monoclinic BaS4Sb2 in P21/c, monoclinic was studied in r²SCAN+rVV10, where its isochoric specific heat at 298 K equals 0.321 J/(g K).
Within r²SCAN + SOC, holes in cubic Ba2BiInO6 in Fm-3m, cubic (remark: The undoped crystal's own electrons and holes change the coefficient by 10 μV/K or more up to 10¹⁹ per cm³ at 300 K, up to 10²⁰ at 600 K and up to 10²¹ at 900 K, and the second set's often at heavier doping and lower temperature too. Those values, of which some even have their sign reversed, hang on the gap, and on giving electrons and holes the same relaxation time. r2SCAN usually makes a gap too narrow. HSE06 gives these bands a gap of 0.89 eV) is found to have a Seebeck coefficient at 600 K (doping 1e+18 per cm³) of -81 μV/K, a Seebeck coefficient at 600 K (doping 1e+19 per cm³) of -61 μV/K, a Seebeck coefficient at 600 K (doping 1e+20 per cm³) of 204 μV/K and a Seebeck coefficient at 600 K (doping 1e+21 per cm³) of 241 μV/K.